Calculated properties

[ωB97X-D3(BJ)] gaseous AsH(NEt2)2, name: bis(diethylamino)arsine: centre-to-ligand As–H distance = 1.524 Å, centre-to-ligand As–N distance = 1.840 Å, smallest ∠(H–As–N) = 93 deg, max. bond angle H-As-N = 94 deg, angle between two As–N bonds = 110 deg